Computed values

Calculations on a statistically disordered mixed crystal of SrxBa1−xO2 (x = 0.886) in I4/mmm with r²SCAN (remark: The cell didn't keep the structure that is given, since the atoms of one kind of site moved 0.15 Å together, so its values are those of a distorted form) yield an average volume per atom of 14.7 Å³ per atom. Calculations on a (10-12) slab of alpha-quartz-type boron arsenate (top layer O, then O and BAsO4) with r²SCAN yield an energy of occupied surface states above the valence band maximum of 2.08 eV, an unoccupied surface-state depth (Ec − Ess) of 0.33 eV and a mean of the two principal surface stresses (tension positive) of 0.1 N/m.